Computed values

## Ge5Sb2Se8 (space group Cm)
rev-vdW-DF2 results
energy of formation: -0.25 eV per atom

## GaRhTh (space group #189)
DFT (r2SCAN) results
energy of formation: -0.95 eV per atom

## SbI (space group #62)
vdW-DF-cx results
energy of formation: -0.10 eV per atom

## Ni$_{5}$ScH$_{4}$ (space group #12)
DFT (r2SCAN) results
energy of formation: -0.18 eV per atom